## BN in F-43m, interstitial N, charge 0, spin 1/2, about D2 symmetry, nucleus: B with 4 N at 1.56 to 1.59 Å, 2.84 Å from the atom with the most spin, mean of 4 alike
r2SCAN on HSE06 geometries results
remark: in a test radical the isotropic part was over 25% off the all-electron value
isotropic hyperfine parameter a for ¹¹B: 0.52 MHz
¹¹B anisotropic hyperfine constant b (A∥ = a + 2b): 0.82 MHz